Formula; Space group; Functional; Result
H6OSiF2; R3; r2SCAN+D3; density 1.58 g/cm³
SnAu2F8; P-1; r2SCAN+rVV10; "density 7.05 g/cm³; energy above competing phases 23 meV/atom; cohesive energy 3.41 eV/atom"